First-principles data

Ca4Bi2Sb in I-42d, In substituting for Bi, 1 in 8 by DFT-LDA (remark: doubtful: it includes the strain energy of another functional's geometry) → ΔE_sub 0.92 eV
BaIrNiSi2 in I-4m2, Co substituting for Ni, 1 in 5 by HISS → density of electronic states g(E) within roughly 0.4 eV on either side of the Fermi level 0.292 states/eV per atom